DFT results

The (211) facet of cubic Y₃Ni₆Ga₂ intermetallic [Im-3m] (top layer 2 Y, then 2 Ni (out of 3 Ni) and 2 Ga) was studied in r2SCAN, where its work function Φ equals 3.4 eV. The (100) facet of tetragonal Ir₄Ge₅ (iridium germanide) [P-4c2] (top layer Ge, then Ge and 4 Ir) was studied in r2SCAN, where its work function Φ equals 4.8 eV. The (001) facet of tetragonal YRh₄ZnIn₂ intermetallic [P4/mmm] (top layer a half-occupied layer of Rh, then YIn) was studied in r2SCAN, where its work function Φ equals 3.8 eV. The (100) facet of cubic ScNi₂Ga intermetallic [Fm-3m] (top layer ScGa, then 2 Ni) was studied in r2SCAN, where its work function Φ equals 3.5 eV. The (110) facet of tetragonal Mg₂B₂₅ (magnesium boride) [P-4n2] (top layer MgB₁.₅ (out of MgB₂), then 2 B) was studied in r2SCAN, where its work function Φ equals 4.0 eV. The (0001) facet of CaCu5-type LaCo₅ (top layer 3 Co, then LaCo₂) was studied in r2SCAN, where its work function Φ equals 4.3 eV. The (101) surface of HoFe2Ge2 [I4/mmm] (ending in half a plane of Ho over Fe) was studied in r2SCAN, where its work function Φ equals 3.5 eV. The (0001) facet of hexagonal Zr₅Sn₃ intermetallic [P6₃/mcm] (top layer Zr₃Sn₃, then 2 Zr) was studied in r2SCAN, where its work function Φ equals 4.2 eV. Within r2SCAN, the (001) facet of tetragonal Au₂AgAl intermetallic [P4/mmm] (top layer Ag, then Au) is found to have a work function Φ of 4.1 eV. The (0001) facet of hexagonal TiNb₄S₈ (titanium niobium sulfide) [P6₃/mmc] (top layer 4 S, then 4 Nb) was studied in r2SCAN, where its work function Φ equals 6.2 eV. The (102) facet of orthorhombic Sc₂RhCuGa₄ intermetallic [Amm2] (top layer Sc, then 2 Ga) was studied in r2SCAN, where its work function Φ equals 3.9 eV. The (001) facet of tetragonal NdRh₂P₂ (neodymium rhodium phosphide) [P4/nmm] (top layer a half-occupied layer of P, then 2 Rh) was studied in r2SCAN, where its work function Φ equals 4.8 eV. The (100) surface of Sc3Co2Ge3 [Cmcm] (ending in Sc3Co2Ge3 over Sc3Co2Ge3) was studied in r2SCAN, where its work function Φ equals 4.3 eV. The (110) surface of PbSe2 [C2/m] (ending in Se over Pb) was studied in r²SCAN+rVV10, where its work function Φ equals 5.2 eV. The (100) facet of monoclinic Ca₃YTi₄O₁₂ (calcium yttrium titanium oxide) [Pm] (top layer 2 O, then O, CaYTi₂, O, 2 O, 2 O and O) was studied in r2SCAN, where its work function Φ equals 2.9 eV. The (001) facet of tetragonal Sr₂CoZnN (strontium cobalt zinc nitride) [P4/mmm] (top layer CoZn, then Sr₂N) was studied in r2SCAN, where its work function Φ equals 3.6 eV.